Simulation summary

When Mo3Se2S2Te2 (Cm) (at 1.5 GPa) is calculated with r2SCAN+SOC, the computed minimum vertical band gap is 1.208 eV.
When YGeTaO6 (P42nm) is calculated with revPBE0, the computed minimum vertical band gap is 5.111 eV.